First-principles data

Bi2Ba5P in P-1, no. 2, carbon on the phosphorus site (C_P), 1 in 4 by HSE06 hybrid DFT -> substitution energy E_sub 4.77 eV
Zn6Ag3Au2 (100) in C2/m, no. 12, 18.7 Å film by r2SCAN meta-GGA -> surface formation energy 0.75 J/m2
WMoS3Se in Pmn21, sheet, 1 layer by rVV10 (remark: doubtful) -> ionization potential 6.01 eV
V3GaO8 in Cm, Ti substituting for V (site 1 of 3), 11.1% Ti by HSE06 hybrid DFT (remark: doubtful: the cells may differ in a second way, such as a distortion that only some of them made, so their differences needn't come from the stated change) -> calculated maximum bandgap in the neighbourhood of the Fermi energy 1.646 eV, calculated electronic gap between occupied and empty levels 1.646 eV
GaFeCaO4 in Cmcm, no. 63 by PBEsol+DMFT -> maximum PM-phase persistent d-shell moment 4.690 μ_B, largest instantaneous d-shell magnetic moment 4.719 μ_B
Tl2MnCl2Br4 in I4/mmm, (101) surface, 22.8 Å film by r2SCAN meta-GGA -> magnetic moment 0.33 μ_B/atom
YRhAu2 in I-4m2 by GGA-PBEsol -> calculated electronic band gap 0.00 eV
MgCaSi2P4 in I-4, no. 82 by r2SCAN meta-GGA (remark: doubtful: it includes the strain energy of another functional's geometry) -> ΔEf -0.60 eV atom⁻¹